compound; space group; method; V/N [Å3/atom]
TiPdZnIn; F-43m; HSE06 hybrid DFT; 16.4
TiSeTe; F-43m; DFT (PBEsol); 24.0